{"formula": "(0001) face of ruthenium with 25% of its hcp hollows filled by oxygen in a 2×2 superstructure", "case": "C atom (bonded to H, 2 C and Ru, and to Ru of the surface) of intact adsorbed (benzene)(1,3-cyclohexadiene)ruthenium, θ = 0.99 nm⁻²", "xc": "r2SCAN ΔSCF on r2SCAN+rVV10 geometries", "remark": "its lab check passed, but had no case like this", "Fermi-referenced C 1s XPS binding energy calibrated to a single measured peak [eV]": 284.32}